Computed values

CaEu(OH)$_{2}$Cl$_{2}$ in P3m1, trigonal by r²SCAN → formation energy -2.31 eV per atom
TlSrUCl$_{6}$ in P$\bar{3}$1c, trigonal by r2SCAN+U → formation energy -2.18 eV per atom
LaTiNi$_{2}$Ge$_{2}$ in P$\bar{3}$m1, trigonal by r²SCAN → formation energy -0.78 eV per atom
WRh$_{5}$Pt$_{2}$ in I4/mmm, tetragonal by r²SCAN → formation energy -0.21 eV per atom
In$_{3}$Ga$_{2}$Bi$_{4}$ in C2/m, monoclinic by r2SCAN+rVV10 → formation energy 0.07 eV per atom
Ca2LaPt in Pnma by r²SCAN → formation energy -0.63 eV per atom
PbPdCl$_{4}$ in I$\bar{4}$m2, tetragonal by r2SCAN+rVV10 → formation energy -1.02 eV per atom
Cs2KSb2 in C2/c by r2SCAN+rVV10 → formation energy -0.54 eV per atom
HoIr$_{2}$Si$_{2}$ in I4/mmm, tetragonal by r²SCAN → formation energy -1.18 eV per atom
Na$_{2}$InNpCl$_{8}$ in P$\bar{1}$, triclinic by r2SCAN+rVV10 → formation energy -1.99 eV per atom
CoNi2 in P21/m by r²SCAN → formation energy 0.01 eV per atom
CsHgRhCl$_{6}$ in P312, trigonal by r2SCAN+rVV10 → formation energy -1.21 eV per atom
TaNb$_{6}$Sb in Pm$\bar{3}$, cubic by r²SCAN → formation energy -0.20 eV per atom
Rb$_{2}$PaAt$_{6}$ in Fm$\bar{3}$m, cubic by r2SCAN+rVV10 → formation energy -1.18 eV per atom
C$_{18}$N$_{2}$S$_{2}$Br$_{2}$F$_{10}$ in P2$_{1}$/c, monoclinic by r2SCAN+rVV10 → formation energy -0.45 eV per atom
Sc$_{3}$Co in P2$_{1}$2$_{1}$2$_{1}$, orthorhombic by r²SCAN → formation energy -0.13 eV per atom